DFT results

compound & case & theory & remark & net spin within the atom's Voronoi cell [electrons] \\
\hline
Si & F$_\text{i}$-C$_\text{i}$, charge 0, spin 1/2, about Cs symmetry, nucleus: Si with 4 Si at 2.34 to 2.36 Å, 3.32 Å from the atom with the most spin, mean of 2 alike & DD-PBE0 on HSE06 geometries & sensitive to the k-mesh & 0.033 \\